First-principles data

Crystal; Space group; Theory; Result
NaBe2GaCl6; C2/c; DFT-r2SCAN; "mean Na Bader volume 9.0 Å^3; mean Be Bader volume 1.9 Å^3; mean Ga Bader volume 24.2 Å^3; mean Cl Bader volume 31.6 Å^3"
digallium pentatelluride (Ga₂Te₅); Cc; r²SCAN+rVV10; "mean Ga Bader volume 17.3 Å^3; mean Te Bader volume 38.4 Å^3"
Al₃IrY₃Ge₂; P6̄2m; DFT-r2SCAN; "mean Y Bader volume 15.6 Å^3; mean Ir Bader volume 38.0 Å^3; mean Al Bader volume 10.5 Å^3; mean Ge Bader volume 30.5 Å^3"
Sc2MoAl3; R-3m; DFT-r2SCAN; "mean Sc Bader volume 12.4 Å^3; mean Mo Bader volume 30.6 Å^3; mean Al Bader volume 17.7 Å^3"
TbAl; Pbcm; DFT-r2SCAN; "mean Tb Bader volume 20.4 Å^3; mean Al Bader volume 26.5 Å^3"
Ga₇Pt₁₂La₂; P6̄; DFT-r2SCAN; "mean La Bader volume 20.2 Å^3; mean Pt Bader volume 19.8 Å^3; mean Ga Bader volume 11.4 Å^3"
C₂₄H₃₀N₂O₆; P1; r²SCAN+rVV10; "mean C Bader volume 9.2 Å^3; mean H Bader volume 6.4 Å^3; mean O Bader volume 16.1 Å^3; mean N Bader volume 14.5 Å^3"
Gd₃Si₂S₈At; C2/c; DFT-r2SCAN; "mean Gd Bader volume 17.2 Å^3; mean Si Bader volume 5.2 Å^3; mean S Bader volume 27.2 Å^3; mean At Bader volume 45.8 Å^3"
SnInPd₂Ba; P4/nmm; DFT-r2SCAN; "mean Ba Bader volume 26.6 Å^3; mean Pd Bader volume 24.7 Å^3; mean In Bader volume 22.6 Å^3; mean Sn Bader volume 24.8 Å^3"
ThRb₃F₇; Cm; DFT-r2SCAN; "mean Rb Bader volume 26.2 Å^3; mean Th Bader volume 18.0 Å^3; mean F Bader volume 17.6 Å^3"
In₃La₅O; I4/mcm; DFT-r2SCAN; "mean La Bader volume 27.0 Å^3; mean In Bader volume 42.7 Å^3; mean O Bader volume 14.7 Å^3"
In₄CuAg₃Te₈; P4̄; r²SCAN+rVV10; "mean Ag Bader volume 25.3 Å^3; mean Cu Bader volume 17.5 Å^3; mean In Bader volume 24.8 Å^3; mean Te Bader volume 40.9 Å^3"